First-principles data

When the reaction Mo(NtBu)2(NMe2)2 → MoC12H30N4* (in which the surface's N-Si bond parts; Mo(NtBu)2(NMe2)2 = bis(tert-butylimido)bis(dimethylamido)molybdenum) on amorphous Si3N4 with 4.3 NH2 and 4.3 NH per nm² (2.33 nm² cell, gas at 10 Pa) is calculated with transition-state theory on optB88-vdW//r2SCAN+rVV10 (remark: r2SCAN+rVV10 missed its lab check on sticking probabilities; its edge-sharing tetrahedra may be unusually reactive; one patch of a glass that a learned potential made; other bonds change too; the slab has a lower form; with estimated vibrations), the lg(r_net / s⁻¹) per site, competing pathways excluded, T = 150 °C is -7.0, the lg(r_net / s⁻¹) per site, competing pathways excluded, T = 250 °C is -6.6, the lg(r_net / s⁻¹) per site, competing pathways excluded, T = 350 °C is -6.3 and the lg(r_net / s⁻¹) per site, competing pathways excluded, T = 450 °C is -6.2.
When the reaction NH2* + BuSH → SBu* + NH3 (BuSH = butanethiol) on AlN(0001) slab in which three of every four top aluminum atoms carry NH2 and the fourth carries NH3 (surface cell area 1.00 nm², p = 10 Pa) is calculated with transition-state theory on r2SCAN+rVV10 (remark: this method missed its lab check on sticking probabilities; the polar slab has an unscreened field; the saddle may be that of another motion), the lg(r_net / s⁻¹) per site, competing pathways excluded, T = 150 °C is -18.6, the lg(r_net / s⁻¹) per site, competing pathways excluded, T = 250 °C is -15.1, the lg(r_net / s⁻¹) per site, competing pathways excluded, T = 350 °C is -12.6 and the lg(r_net / s⁻¹) per site, competing pathways excluded, T = 450 °C is -10.8.
We ran transition-state theory on HSE06-D3(BJ)//r2SCAN+rVV10 on the reaction AcOH → OAc* + H* (by O-H scission, opening one of the surface's Si-Si bonds; AcOH = acetic acid) on H-capped silicon (100)-(2×1) surface, one H on each atom of the dimers (surface cell area 1.18 nm², p = 10 Pa) (remark: r2SCAN+rVV10 missed its lab check on sticking probabilities; with estimated vibrations) and found that its lg(r_net / s⁻¹) per site, competing pathways excluded, T = 150 °C is -13.7, its lg(r_net / s⁻¹) per site, competing pathways excluded, T = 250 °C is -11.0, its lg(r_net / s⁻¹) per site, competing pathways excluded, T = 350 °C is -9.2 and its lg(r_net / s⁻¹) per site, competing pathways excluded, T = 450 °C is -8.5.
When the reaction Ru(EtCp)2 → Ru(EtCp)* + EtCp* (Ru(EtCp)2 = bis(ethylcyclopentadienyl)ruthenium) on Ru(0001), with a full layer of H in fcc hollows (1.01 nm² cell, gas at 10 Pa) is calculated with transition-state theory on optB88-vdW//r2SCAN+rVV10 (remark: r2SCAN+rVV10 missed its lab check on sticking probabilities; another reaction may be faster; crowded by its periodic images; the product can fall back, so it assumes a further step that takes 1 s; the saddle may be that of another motion; with estimated vibrations), the lg(r_net / s⁻¹) per site, competing pathways excluded, T = 150 °C is -11.9, the lg(r_net / s⁻¹) per site, competing pathways excluded, T = 250 °C is -12.2, the lg(r_net / s⁻¹) per site, competing pathways excluded, T = 350 °C is -12.5 and the lg(r_net / s⁻¹) per site, competing pathways excluded, T = 450 °C is -12.7.
We ran transition-state theory on rev-vdW-DF2//r2SCAN+rVV10 on the reaction MoCl5 → MoCl4* + Cl* at a full inhibitor layer of butylamine (bound by BuNH2 → C4H10N* + ½ H2; 5.9 per nm²), less one molecule per cell, on bare Mo(110) (1.54 nm² cell, gas at 10 Pa) (remark: not checked against measurements; from a constrained structure, not a true saddle; other bonds change too; the adsorbed precursor is ionized, so this holds only at about one per cell; the rate leaves out the wait in a deeper state, so may be far too fast; the top may be a constrained point on the way into the layer; with estimated vibrations) and found that its lg(r_net / s⁻¹) per site, competing pathways excluded, T = 250 °C is 3.9, its lg(r_net / s⁻¹) per site, competing pathways excluded, T = 400 °C is 3.7 and its lg(r_net / s⁻¹) per site, competing pathways excluded, T = 550 °C is 3.1.
We ran transition-state theory on r2SCAN+rVV10 on the reaction O-H* + MoCp2H2 → O-MoH2(C5H5)* + CpH (MoCp2H2 = bis(cyclopentadienyl)dihydridomolybdenum) at a full inhibitor layer of aniline (bound by aniline + OH* → C6H6N* + H2O; 4.5 per nm²), less one molecule per cell, on amorphous Al2O3 with 7.2×10¹⁴ OH/cm² (surface cell area 1.11 nm², p = 10 Pa) (remark: not checked against measurements; from a constrained structure, not a true saddle; one patch of a glass that a learned potential made; the final products' energy is unknown; the slab has a lower form; with estimated vibrations) and found that its lg(r_net / s⁻¹) per site, competing pathways excluded, T = 150 °C is -66.2, its lg(r_net / s⁻¹) per site, competing pathways excluded, T = 250 °C is -53.7 and its lg(r_net / s⁻¹) per site, competing pathways excluded, T = 350 °C is -45.2.
When the reaction [C2H5O]* + HfCl4 → Cl* + [C2H5O]HfCl3 at a full inhibitor layer of ethanol (bound by EtOH + OH* → C2H5O* + H2O; 4.7 per nm²), less one molecule per cell, on amorphous Ta2O5 with 4.7×10¹⁴ OH/cm² (surface cell area 1.27 nm², p = 10 Pa) is calculated with transition-state theory on optB88-vdW//r2SCAN+rVV10 (remark: not checked against measurements; an upper limit; one patch of a glass that a learned potential made; the slab has a lower form; with estimated vibrations), the lg(r_net / s⁻¹) per site, competing pathways excluded, T = 150 °C is 4.1, the lg(r_net / s⁻¹) per site, competing pathways excluded, T = 250 °C is 4.0 and the lg(r_net / s⁻¹) per site, competing pathways excluded, T = 350 °C is 4.0.
When the reaction RuO4 → RuO3* + O* at a full inhibitor layer of benzenethiol (bound by PhSH → C6H5S* + ½ H2; 5.4 per nm²) on clean copper (111) surface (surface cell area 1.48 nm², p = 10 Pa) is calculated with transition-state theory on r2SCAN+rVV10 (remark: not checked against measurements; from a constrained structure, not a true saddle; the adsorbed precursor is ionized, so this holds only at about one per cell; the final products' energy is unknown; the top may be a constrained point on the way into the layer; with estimated vibrations), the lg(r_net / s⁻¹) per site, competing pathways excluded, T = 150 °C is -31.9, the lg(r_net / s⁻¹) per site, competing pathways excluded, T = 250 °C is -25.7 and the lg(r_net / s⁻¹) per site, competing pathways excluded, T = 350 °C is -21.4.
When the reaction Mo(MeCp)(CO)2(NO) → O* + C8H7MoNO2* (Mo(MeCp)(CO)2(NO) = dicarbonyl(methylcyclopentadienyl)(nitrosyl)molybdenum) at a full inhibitor layer of butanethiol (bound by BuSH → C4H9S* + ½ H2; 5.6 per nm²) on bare TiN(100) slab (surface cell area 1.78 nm², p = 10 Pa) is calculated with transition-state theory on rev-vdW-DF2//r2SCAN+rVV10 (remark: not checked against measurements; a structure isn't fully relaxed; from a constrained structure, not a true saddle; the final products' energy is unknown; the inhibitors move aside, over an unknown barrier; the reference layer relaxed to a lower form; the top may be a constrained point on the way into the layer; with estimated vibrations), the lg(r_net / s⁻¹) per site, competing pathways excluded, T = 150 °C is -73.7, the lg(r_net / s⁻¹) per site, competing pathways excluded, T = 250 °C is -60.3 and the lg(r_net / s⁻¹) per site, competing pathways excluded, T = 350 °C is -51.2.
We ran transition-state theory on optB88-vdW//r2SCAN+rVV10 on the reaction Ru(tmm)(CO)3 → Ru(tmm)(CO)2* + CO* (Ru(tmm)(CO)3 = tricarbonyl(trimethylenemethane)ruthenium) at a full inhibitor layer of aniline (bound by aniline → C6H6N* + H*; 4.5 per nm²) on pristine C54-TiSi2(001) (surface cell area 1.57 nm², p = 10 Pa) (remark: not checked against measurements; from a constrained structure, not a true saddle; the final products' energy is unknown; the inhibitors move aside, over an unknown barrier; the slab has a lower form; with estimated vibrations) and found that its lg(r_net / s⁻¹) per site, competing pathways excluded, T = 150 °C is -55.1, its lg(r_net / s⁻¹) per site, competing pathways excluded, T = 250 °C is -45.0 and its lg(r_net / s⁻¹) per site, competing pathways excluded, T = 350 °C is -38.1.
We ran transition-state theory on optB88-vdW//r2SCAN+rVV10 on the reaction O-[C6H11]* + MoO2Cl2 → O-MoOCl2(O[C6H11])* at a full inhibitor layer of 3-hexyne (bound by hexyne + H* → C6H11*; 2.7 per nm²), less one molecule per cell, on amorphous TiO2 with 4.1 OH per nm² (1.46 nm² cell, gas at 10 Pa) (remark: not checked against measurements; one patch of a glass that a learned potential made; the product can fall back, so it assumes a further step that takes 1 s; with estimated vibrations) and found that its lg(r_net / s⁻¹) per site, competing pathways excluded, T = 250 °C is -6.7, its lg(r_net / s⁻¹) per site, competing pathways excluded, T = 400 °C is -5.5 and its lg(r_net / s⁻¹) per site, competing pathways excluded, T = 550 °C is -6.5.
We ran transition-state theory on r2SCAN+rVV10 on the reaction O-[C3H9Si]* + AlCl3 → O-AlCl2* + [C3H9Si]Cl at a full inhibitor layer of (dimethylamino)trimethylsilane (bound by SiMe3(NMe2) + H* → SiC3H9* + C2H7N; 2.8 per nm²), less one molecule per cell, on amorphous SiO2 with 4.1×10¹⁴ OH/cm² (surface cell area 1.45 nm², p = 10 Pa) (remark: not checked against measurements; one patch of a glass that a learned potential made; the slab has a lower form; with estimated vibrations) and found that its lg(r_net / s⁻¹) per site, competing pathways excluded, T = 150 °C is -5.9, its lg(r_net / s⁻¹) per site, competing pathways excluded, T = 250 °C is -2.4 and its lg(r_net / s⁻¹) per site, competing pathways excluded, T = 350 °C is -1.4.
We ran transition-state theory on r2SCAN+rVV10 on the reaction Hf(NMe2)4 → Hf(NMe2)3* + NMe2* (Hf(NMe2)4 = tetrakis(dimethylamido)hafnium) on W(110), with half a layer of O in threefold hollows (2×1) (1.13 nm² cell, gas at 10 Pa) (remark: this method missed its lab check on sticking probabilities; no saddle was found; the adsorbed molecule has a nearly broken bond; the product can fall back, so it assumes a further step that takes 1 s) and found that its lg(r_net / s⁻¹) per site, competing pathways excluded, T = 150 °C is 4.1, its lg(r_net / s⁻¹) per site, competing pathways excluded, T = 250 °C is 4.1, its lg(r_net / s⁻¹) per site, competing pathways excluded, T = 350 °C is 4.0 and its lg(r_net / s⁻¹) per site, competing pathways excluded, T = 450 °C is 1.8.
When the reaction O-H* + Ru(EtCp)2 → O-Ru(EtCp)* + EtCpH (Ru(EtCp)2 = bis(ethylcyclopentadienyl)ruthenium) at a full inhibitor layer of ethanol (bound by EtOH + OH* → C2H5O* + H2O; 5.9 per nm²) on amorphous HfO2 with 6.7×10¹⁴ OH/cm² (surface cell area 1.19 nm², p = 10 Pa) is calculated with transition-state theory on rev-vdW-DF2//r2SCAN+rVV10 (remark: not checked against measurements; from a constrained structure, not a true saddle; one patch of a glass that a learned potential made; the final products' energy is unknown; with estimated vibrations), the lg(r_net / s⁻¹) per site, competing pathways excluded, T = 150 °C is -76.5, the lg(r_net / s⁻¹) per site, competing pathways excluded, T = 250 °C is -62.2 and the lg(r_net / s⁻¹) per site, competing pathways excluded, T = 350 °C is -52.5.
We ran transition-state theory on optB88-vdW//r2SCAN+rVV10 on the reaction OH* + EtOH → OEt* + H2O (EtOH = ethanol) on amorphous MoO3 slab with a surface OH density of 4.1 per nm², modeling the native oxide on molybdenum (surface cell area 1.46 nm², p = 10 Pa) (remark: r2SCAN+rVV10 missed its lab check on sticking probabilities; one patch of a glass that a learned potential made) and found that its lg(r_net / s⁻¹) per site, competing pathways excluded, T = 150 °C is 1.9, its lg(r_net / s⁻¹) per site, competing pathways excluded, T = 250 °C is 2.0, its lg(r_net / s⁻¹) per site, competing pathways excluded, T = 350 °C is 1.7 and its lg(r_net / s⁻¹) per site, competing pathways excluded, T = 450 °C is 1.5.
When the reaction O-H* + BCl3 → O-BCl2* + HCl on amorphous Si2N2O surface model with NH2, OH and NH groups at respective areal densities of 1.7, 3.4 and 3.4 nm⁻² (surface cell area 1.18 nm², p = 10 Pa) is calculated with transition-state theory on HSE06-D3(BJ)//r2SCAN+rVV10 (remark: r2SCAN+rVV10 missed its lab check on sticking probabilities; a lower path may exist; a proton moves first, over the path's highest saddle; includes a surface proton's move; its edge-sharing tetrahedra may be unusually reactive; one patch of a glass that a learned potential made; the adsorbed by-product has given its proton to another atom; the slab has a lower form), the lg(r_net / s⁻¹) per site, competing pathways excluded, T = 150 °C is 4.4, the lg(r_net / s⁻¹) per site, competing pathways excluded, T = 250 °C is 4.3, the lg(r_net / s⁻¹) per site, competing pathways excluded, T = 350 °C is 4.3 and the lg(r_net / s⁻¹) per site, competing pathways excluded, T = 450 °C is 4.2.
When the reaction Si-H* + Ge2H6 → Si-GeH2(GeH3)* + H2 on Si0.5Ge0.5(100)-(2×1), with one H on each dimer atom (1.22 nm² cell, gas at 10 Pa) is calculated with transition-state theory on HSE06-D3(BJ)//r2SCAN+rVV10 (remark: r2SCAN+rVV10 missed its lab check on sticking probabilities; one random arrangement of the alloy; with estimated vibrations), the lg(r_net / s⁻¹) per site, competing pathways excluded, T = 150 °C is -18.6, the lg(r_net / s⁻¹) per site, competing pathways excluded, T = 250 °C is -14.9, the lg(r_net / s⁻¹) per site, competing pathways excluded, T = 350 °C is -12.4 and the lg(r_net / s⁻¹) per site, competing pathways excluded, T = 450 °C is -10.5.